| formula | space group | system | measured | functional | result |
|---|---|---|---|---|---|
| Al₇Cu | C2/m | - | - | GGA-PBEsol | unit-cell parameter a 9.698 Å; lattice parameter b 5.623 Å; c lattice constant 4.801 Å; D_calc 3.392 g/cm³; nearest-neighbor distance averaged over all atoms 2.751 Å; ∠(a, c) of the conventional cell 109.3 deg |
| Ge₃N₈Si₃ | R3 | -1.2% biaxial strain in the (0001) plane | - | GGA-PBEsol | unit-cell parameter a 9.296 Å; c lattice constant 5.814 Å; D_calc 4.742 g/cm³; nearest-neighbor distance averaged over all atoms 1.761 Å; min. N–1NN distance 1.731 Å; longest N–X distance (X = first-shell neighbor) 1.859 Å |
| Cd2SSe | P3m1 | on the lattice of Hg2SSe | - | PBEsol0 | computed minimum direct band gap 2.025 eV |
| HfTiO4 | P-421m | - | HfTiO4 (Pbcn): density = 7.21 g/cm³ | GGA-PBEsol | unit-cell parameter a 4.711 Å; c lattice constant 6.158 Å; D_calc 7.056 g/cm³; nearest-neighbor distance averaged over all atoms 1.968 Å; min. O–1NN distance 1.937 Å; longest O–X distance (X = first-shell neighbor) 2.081 Å |